rev-vdW-DF2 predicts that the band of the O-H stretch of weakly hydrogen-bonded OH bonded to Si (the higher in wavenumber of 2 such; 2 modes per cell) at the reacting site before the step O-SiMe3* + Si2Cl6 → O-Si(SiCl3)Cl2* + SiMe3Cl (earlier: SiMe3(NMe2) binds at O-H and loses NMe2 as HNMe2; SiCl3 = trichlorosilyl) on α-cristobalite SiO₂(101) surface with 4.9 single silanol groups per nm² (A_cell = 1.6 nm²) (remark: such values missed their lab check in r2SCAN+rVV10) has a harmonic freq. (intensity-weighted avg.) of 3608 cm-1.